DFT results

[r²SCAN] SrCaIrPtSn4 (Amm2): density of states within about 0.4 eV of the Fermi level = 0.358 states/eV per atom, shear modulus (Hill average) = 33.96 GPa, Young's modulus (Hill average) = 87.48 GPa, energy of mixing from Sr2IrPtSn4 and Ca2IrPtSn4 in the Amm2 structure = 3.915 meV/atom, Poisson's ratio (Hill average) = 0.288, longitudinal speed of sound in a polycrystal = 3.623 km/s
[GGA-PBEsol] (010)-oriented ScBiS2 surface (C2/c, no. 15), 3.6 Å thin film (remark: doubtful): work function = 4.9 eV
[r²SCAN] (11-20)-oriented NaIBr2 surface (P6_3/mmc, no. 194), 11.5 Å thin film: ionization energy = 6.1 eV
[MACE-MPA-0+D3(BJ) (machine-learned potential)] Ti4Fe3RuAl8 (P-43m, no. 215): bulk modulus = 188 GPa
[MACE-MPA-0 (machine-learned potential)] (11-20)-oriented Mn3Fe2Co2 surface (R3m, no. 160), 3.6 Å thin film: surface energy = 2.4 J/m²
[r2SCAN+rVV10] SiSe2 (P21/c), Cr substituting for Si (site 1 of 2), 1 in 8: net spin moment of the cell = 2 μB, largest spin moment on one atom = 2.292 μB
[EV93] Zr2MnRh, film with its surfaces parallel to the (110) planes, ~11 Å thick, outermost Mn replaced by Fe: density of states within about 0.2 eV of the Fermi level = 0.769 states/eV per atom
[HISS] Ru3Ni (P-6m2), (11-20) surface, 8.0 Å film: density of states within about 0.2 eV of the Fermi level = 0.633 states/eV per atom
[GGA-PBEsol] (100)-oriented VCr7 surface (I4/mmm, no. 139), 10.0 Å thin film: computed band gap = 0.0 eV
[r²SCAN] WInO4 (P2_1/c, no. 14), O-site N (N_O) (2-fold site), 1 out of 16: density of states within about 0.4 eV of the Fermi level = 0.337 states/eV per atom
[GGA-PBEsol] GeRhTe3, neutral Rh vacancy (V_Rh) in a sheet, 30-site supercell, all Δμ = 0 relative to the elemental phases (remark: doubtful: a missing or small moment may come from starting with too little spin, or none): formation energy = 2.8 eV
[HSE] ordered Hf0.5Zr0.375Ti0.125 (Pmn2_1, no. 31), Zr-site W (W_Zr) (site 1 of 2), 1 out of 12: density of states within about 0.4 eV of the Fermi level = 0.689 states/eV per atom